PBEsol predicts that Mg$_{2}$CuAlTe$_{4}$ (I$\bar{4}$2m, tetragonal) has an orientationally averaged effective hole mass (harmonic average) of 0.433 m0, an arithmetic mean of the Voigt and Reuss shear moduli of 16.13 GPa, an isotropic Young's modulus in the Voigt–Reuss–Hill (VRH) scheme of 43.27 GPa, an elastic stiffness coefficient c$_{11}$ of 58.05 GPa and an elastic stiffness coefficient c$_{12}$ of 38.49 GPa.
r2SCAN predicts that Mg$_{2}$Hg$_{2}$S$_{3}$Se (R$\bar{3}$m, rhombohedral) has a density of states within about 0.2 eV of the Fermi energy of 0.150 states/eV per atom.
BEEF-vdW predicts that ordered Mg$_{0.25}$Zn$_{0.75}$Po (P$\bar{4}$3m, cubic) (remark: without LO-TO splitting) has a highest-frequency Γ mode without LO–TO splitting of 228 cm⁻¹.
AM05 gives Rb$_{2}$LiNiF$_{6}$ (Fm$\bar{3}$m, cubic) (in the ferromagnetic phase) a net spin moment of 0.10 μ_B/atom.